DFT results

crystal & space group & system & functional & result \\
\hline
Mg4Pd5Sn6 & Cm & Ag substituting for Mg (AgMg) (site 3 of 4), 1/12 substitution & r2SCAN & D(E) averaged from about 0.4 eV below to about 0.4 eV above EF 0.378 states/eV per atom \\
TiRu2NiAl2 & P4mm & - & r2SCAN & D(E) averaged from about 0.4 eV below to about 0.4 eV above EF 0.386 states/eV per atom \\
TiCu2 & Cmcm & (100) surface, 15.7 Å film & WC & D(E) averaged from about 0.4 eV below to about 0.4 eV above EF 0.872 states/eV per atom \\
CdSnS2 & P4/mmm & Ga substituting for Sn (GaSn), 1/8 substitution & rVV10 & D(E) averaged from about 0.4 eV below to about 0.4 eV above EF 0.197 states/eV per atom \\
Ti2InN MAX phase & - & Cd substituting for In (CdIn), 1/8 substitution & HSE06 & D(E) averaged from about 0.4 eV below to about 0.4 eV above EF 0.398 states/eV per atom \\
Ir2Zn2B & P4/mbm & neutral Ir vacancy (VIr), simulation box of 40 atoms & SOGGA & D(E) averaged from about 0.4 eV below to about 0.4 eV above EF 0.324 states/eV per atom \\
In3Te & Pnma & - & BEEF-vdW & D(E) averaged from about 0.4 eV below to about 0.4 eV above EF 0.372 states/eV per atom \\
Pt6Ni5Al & C2/m & - & r²SCAN+rVV10 & D(E) averaged from about 0.4 eV below to about 0.4 eV above EF 0.857 states/eV per atom; spin polarisation of the electronic states near the Fermi level -56.95 %; largest on-site spin moment 0.990 μB \\